Simulation summary

When N hopping between interstitial positions in nickel monosilicide (NiSi) (space group Pnma, no. 62) is calculated with RPBE on rescaled r²SCAN geometries (remark: not checked against measurements; one hop wasn't confirmed by a DFT saddle, so a barrier may be higher; reaching this path from the most stable site may cost more), the diffusion barrier along [100] without ZPE correction is 0.74 eV and the E<sub>m</sub> along [100] (incl. r2SCAN ZPE) is 0.71 eV.